Within hybrid DFT (HSE06), AlLaCaO4 [I4mm, No. 107] is found to have a volume of 12.0 Å³ per atom.

RhTiMg [P4/nmm, No. 129] was studied in DFT (r2SCAN), where its volume equals 16.2 Å³ per atom.

Within DFT (r2SCAN), Mg4Pd3 [R-3] is found to have a volume of 16.4 Å³ per atom.

HgPt4Ac [F-43m, No. 216] was studied in revTPSS, where its volume equals 19.0 Å³ per atom.

SnMgF6 [R-3, No. 148] was studied in r2SCAN+rVV10, where its volume equals 12.7 Å³ per atom.

FeMn3Ge2 [Amm2, No. 38] was studied in DFT (r2SCAN), where its volume equals 13.9 Å³ per atom.

CdSb2O6 [P-31m, No. 162] was studied in DFT (r2SCAN), where its volume equals 12.8 Å³ per atom.

Within r2SCAN+rVV10, Ge5Se4S [C2/m, No. 12] is found to have a volume of 21.4 Å³ per atom.

Within DFT (r2SCAN), Fe3Nb2Si [P63/mmc, No. 194] is found to have a volume of 13.4 Å³ per atom.

Rh5Cr2 [C2/c, No. 15] was studied in DFT (r2SCAN), where its volume equals 13.6 Å³ per atom.